Computed values

DFT-LDA run on tetragonal CCaNPt (space group P4/nmm) finished: density of states within about 0.2 eV of the Fermi level = 0.213 states/eV per atom
GLLB-SC run on orthorhombic tin silicide SnSi5 (space group Cmc21) finished: computed smallest direct gap = 0.684 eV
r2SCAN meta-GGA run on trigonal Hf2S3Se3Sn (space group P3m1), (0001)-plane biaxial strain: -3% finished: computed band gap = 0.16 eV
HSE06 hybrid DFT run on monoclinic Cu2HgSSe3Si (space group Cm) finished: formation energy = -0.44 eV/atom